Computed values

HfSSe, Bi substituting for Hf in a sheet, 8.33% Bi; PBE; distance between the outermost atomic planes 3.129 Å; average distance from the dopant site to its 6 nearest neighbors 2.845 Å; per-atom area change ΔA/A<sub>0</sub> 1.238 %
TiWAl<sub>6</sub> (P4/mmm), substitutional Mo on the W site (MoW), sublattice concentration 1/4; r2SCAN; substitution energy E<sub>sub</sub> -0.7 eV